Computed values

Task: estimate the rev-vdW-DF2 result for the formation of CH3* and F* from CH3F* on the Mo/N-terminated β-Mo2N(001) slab (remark: this method missed its lab check).
Answer: activation energy from the adsorbed reactant 0.69 eV and apparent activation energy relative to the gas-phase reactant 0.21 eV

Task: estimate the RPBE//rev-vdW-DF2 result for the reaction RhCl2* → RhCl* + Cl* on Rh(211).
Answer: activation energy from the adsorbed reactant 0.11 eV

Q: What does r2SCAN+rVV10//rev-vdW-DF2 give for HCN(a) → CH(a) + N(a) on the W(110) facet (remark: the same calculation in rev-vdW-DF2 missed its lab check)?
A: The activation energy from the adsorbed reactant is 1.04 eV and the apparent activation energy relative to the gas-phase reactant is -3.02 eV.

Q: What does rev-vdW-DF2 give for the reaction CHOH* → CH* + OH* on Co/Si-terminated CoSi2(110) (remark: this method missed its lab check)?
A: The activation energy from the adsorbed reactant is 0.65 eV.